Simulation summary

* amorphous In-Ga-Zn oxide (In:Ga:Zn = 4:1:1), In atom (bonded to 6 O at 2.13 to 2.46 Å), defect-free, quenched sample 6: r²SCAN (remark: such values missed their lab check, which had only other elements; a learned potential made the glass) ¹¹⁵In quadrupole coupling C_Q (eQV_zz/h) 201 MHz, quadrupole asymmetry parameter η 0.21
* amorphous In-Zn mixed oxide with a molar In-to-Zn ratio of 1:2, In atom (bonded to 6 O; 3.81 Å from the defect) at interstitial H (charge -1; as H on metal; nearest metals Zn at 1.6 Å, In at 1.8 Å, Zn at 2.4 Å, Zn at 2.9 Å and Zn at 3.1 Å): r²SCAN (remark: such values missed their lab check, which had only other elements; a learned potential made the glass; usually not the lowest form at this charge) ¹¹⁵In quadrupole coupling C_Q (eQV_zz/h) 229 MHz, quadrupole asymmetry parameter η 0.67
* a-InGaZnO (In:Ga:Zn = 5:1:6), In atom (bonded to 6 O; 3.77 Å from the defect) at interstitial H (charge -1; as H on metal; nearest metals In at 1.8 Å, In at 1.9 Å, In at 2.8 Å, Ga at 3.1 Å and In at 3.5 Å): LAK on r2SCAN geometries (remark: such values missed their lab check, which had only other elements; a learned potential made the glass; usually not the lowest form at this charge; includes a lasting rearrangement of the glass) ¹¹⁵In quadrupole coupling C_Q (eQV_zz/h) -189 MHz
* amorphous In-Zn oxide (In:Zn = 2:1), In atom (bonded to 5 O; to 6 O without the defect; 2.25 Å from the defect) at an O vacancy (charge +2; the missing O was bonded to 4 In and 1 Zn; nearest metals In at 2.3 Å, In at 2.3 Å, Zn at 2.4 Å, In at 2.4 Å and In at 2.5 Å): LAK on r2SCAN geometries (remark: such values missed their lab check, which had only other elements; a learned potential made the glass) ¹¹⁵In quadrupole coupling C_Q (eQV_zz/h) -226 MHz